DFT results

LiCu3AgZn4 (Imm2) was studied in HSE, where its density of states within about 0.4 eV of the Fermi level equals 0.229 states/eV per atom and its energy of mixing from LiAg4Zn4 and LiCu4Zn4 in the I4/mmm structure equals 13.59 meV/atom. Y6Cu6InGe2 (C2/m) was studied in PET-OMAD-S (machine-learned potential), where its shear modulus (Hill average) equals 31.57 GPa, its Young's modulus (Hill average) equals 83.38 GPa, its highest zone-centre vibration of the computed cell equals 208.7 cm⁻¹, its energy of mixing from Y2Cu2Ge and Y2Cu2In in the Cmmm structure equals 5.295 meV/atom, its Poisson's ratio (Hill average) equals 0.321 and its longitudinal speed of sound in a polycrystal equals 4.223 km/s. The (010) surface of BaN6 (P21/m) (4.3-Å-thick slab) was studied in LDA, where its ionization energy equals 6.01 eV. The (010) surface of TiCo6Al5 (Cmmm) (18.1-Å-thick slab) was studied in r²SCAN, where its surface energy equals 2.17 J/m2. Within HSE12s, the (11-20) surface of Al3BN2P2 (P3m1) (6.6-Å-thick slab) (remark: doubtful: this k-mesh is coarse for a metal) is found to have an ionization energy of 5.66 eV. The (100) surface of Sc2Se2Te (Immm) (5.9-Å-thick slab) was studied in r²SCAN, where its calculated band gap equals 0.36 eV. Within HSE, the (110) surface of RhCoAl2 (Fm-3m) (4.1 Å film) (remark: doubtful: it includes the strain energy of another functional's geometry) is found to have a surface energy of 2.37 J/m2. Pb substituting for Ti (11-fold site) in Ti2Sn (P63/mmc) (1 in 24) was studied in r²SCAN, where its density of states within about 0.4 eV of the Fermi level equals 0.846 states/eV per atom.